Simulation summary

Task: estimate the r²SCAN result for LiCeZrS4 [Imma].
Answer: resistivity × MFP, worst axis 573 ×10⁻¹⁶ Ω m² and spin polarization of the current 23 %

Task: estimate the r²SCAN result for Ba2Mg4GaGe3 [P-4m2].
Answer: resistivity × MFP, worst axis 100 ×10⁻¹⁶ Ω m²

Task: estimate the r²SCAN result for AsNSc$_{3}$ [Cmcm].
Answer: resistivity × MFP, worst axis 31.1 ×10⁻¹⁶ Ω m²

Task: estimate the r²SCAN result for Sc6AsP2S3 [C2/m].
Answer: resistivity × MFP, worst axis 18.9 ×10⁻¹⁶ Ω m²

Q: What does r²SCAN give for the Zr-Zn-Sn compound Zr$_{6}$Zn$_{5}$Sn [Immm]?
A: The resistivity × MFP, worst axis is 23.1 ×10⁻¹⁶ Ω m².

Task: estimate the r²SCAN result for La5ZnAl4 [P4/mmm].
Answer: resistivity × MFP, worst axis 32.0 ×10⁻¹⁶ Ω m²

Task: estimate the r²SCAN result for the Ti-Zn compound Ti$_{3}$Zn [I4/mmm].
Answer: resistivity × MFP, worst axis 23.1 ×10⁻¹⁶ Ω m²

Task: estimate the r²SCAN result for the Ti-Pd-Pt compound Ti$_{6}$Pd$_{5}$Pt [Immm].
Answer: resistivity × MFP, worst axis 11.7 ×10⁻¹⁶ Ω m²

Q: What does r²SCAN give for Ga$_{2}$GdMg$_{3}$Y$_{2}$Zn [Amm2]?
A: The resistivity × MFP, worst axis is 113 ×10⁻¹⁶ Ω m².

Q: What does r²SCAN give for palladium boride (Pd$_{3}$B) [P6$_{3}$22]?
A: The resistivity × MFP, worst axis is 12.9 ×10⁻¹⁶ Ω m².

Q: What does r²SCAN give for barium palladium arsenide (Ba$_{2}$Pd$_{3}$As) [Pmm2]?
A: The resistivity × MFP, worst axis is 82.1 ×10⁻¹⁶ Ω m².

Task: estimate the r²SCAN result for B$_{5}$GeNi$_{12}$ [Immm].
Answer: resistivity × MFP, worst axis 19.6 ×10⁻¹⁶ Ω m²